Computed values

Crystal & Symmetry & Case & Functional & Result \\
\hline
TlLi2SbBr6 & R-3, No. 148 & selenium on the bromine site (Se_Br), substitution level 1/18 & r2SCAN & a 6.911 Å; length of lattice vector c 23.55 Å; doped-site bond distance d_avg, averaged over the 3 nearest neighbours 2.643 Å; lattice volume change on a per-atom basis -1.690 % \\
NiAs-type ScTe & P63/mmc & W substituting for Sc, 5.56% W & r2SCAN & a 4.101 Å; length of lattice vector c 6.934 Å; doped-site bond distance d_avg, averaged over the 6 nearest neighbours 2.848 Å; lattice volume change on a per-atom basis -1.802 % \\
LuMoO4 (lutetium molybdenum oxide) & C2/c, No. 15 & lanthanum on the lutetium site (La_Lu), substitution level 1/4 & r2SCAN & a 6.970 Å; lattice parameter b 11.02 Å; length of lattice vector c 5.054 Å; doped-site bond distance d_avg, averaged over the 8 nearest neighbours 2.456 Å; lattice volume change on a per-atom basis 3.981 % \\
Sn2PtS5Se & - & sheet & HSE06 & a 3.650 Å; lattice parameter b 18.84 Å; vertical distance between the top and bottom atoms 2.952 Å \\
NbCo2Al3 intermetallic & P4/mmm, No. 123 & zinc on the aluminum site (Zn_Al) (8-fold site), substitution level 1/12 & r2SCAN & a 2.842 Å; length of lattice vector c 9.667 Å; doped-site bond distance d_avg, averaged over the 8 nearest neighbours 2.474 Å; lattice volume change on a per-atom basis 0.004 % \\
SrHfO3 (strontium hafnium oxide) & Cmcm, No. 63 & magnesium on the strontium site (Mg_Sr) (4-fold site), substitution level 1/8 & HSE06 & a 8.074 Å; lattice parameter b 8.139 Å; length of lattice vector c 8.141 Å; doped-site bond distance d_avg, averaged over the 4 nearest neighbours 2.164 Å; lattice volume change on a per-atom basis -2.247 % \\
Sc2AuAg3 intermetallic & P4mm, No. 99 & cadmium on the silver site (Cd_Ag) (next to 5 Ag and 5 Sc), substitution level 1/12 & r2SCAN & a 3.544 Å; length of lattice vector c 8.896 Å; doped-site bond distance d_avg, averaged over the 10 nearest neighbours 2.952 Å; lattice volume change on a per-atom basis 0.768 % \\
La2Pd4BiSb3 (lanthanum palladium bismuth antimonide) & P-4m2, No. 115 & - & r2SCAN & a 4.680 Å; length of lattice vector c 10.71 Å \\
Al2In2As3Sb & Amm2, No. 38 & zinc on the aluminum site (Zn_Al), 12.5% Zn substitution & r2SCAN & a 4.171 Å; lattice parameter b 8.548 Å; length of lattice vector c 12.12 Å; doped-site bond distance d_avg, averaged over the 4 nearest neighbours 2.511 Å; lattice volume change on a per-atom basis -0.341 % \\
ZrIr5P (zirconium iridium phosphide) & P4/mmm, No. 123 & - & r2SCAN & a 3.955 Å; length of lattice vector c 6.723 Å \\
SiO2 & P6322 & Re substituting for Si, 8.33% Re & r2SCAN & a 5.040 Å; length of lattice vector c 8.726 Å; doped-site bond distance d_avg, averaged over the 4 nearest neighbours 1.895 Å; lattice volume change on a per-atom basis 2.022 % \\
karrooite (Ti2MgO5) & Cmcm, No. 63 & platinum on the magnesium site (Pt_Mg), substitution level 1/6 & r2SCAN & a 3.729 Å; lattice parameter b 9.811 Å; length of lattice vector c 10.08 Å; doped-site bond distance d_avg, averaged over the 6 nearest neighbours 2.238 Å; lattice volume change on a per-atom basis 1.549 % \\
Heusler AlPd2Sc & Fm-3m, No. 225 & - & r2SCAN & a 6.343 Å \\
HgTeO3 & P-1, No. 2 & - & HSE06 & a 6.349 Å; lattice parameter b 7.464 Å; length of lattice vector c 7.761 Å \\
TaAuAg intermetallic & - & film, in (110) orientation,, with a thickness of about 8 Å & PBEsol & a 4.013 Å; lattice parameter b 12.66 Å; average distance from each atom to its closest neighbor 2.810 Å; vertical distance between the top and bottom atoms 6.118 Å \\
PdTe5 (palladium telluride) & P2/m, No. 10 & manganese on the palladium site (Mn_Pd), substitution level 1/4 & r2SCAN & a 5.263 Å; lattice parameter b 4.140 Å; length of lattice vector c 8.284 Å; doped-site bond distance d_avg, averaged over the 6 nearest neighbours 2.790 Å; lattice volume change on a per-atom basis 1.554 % \\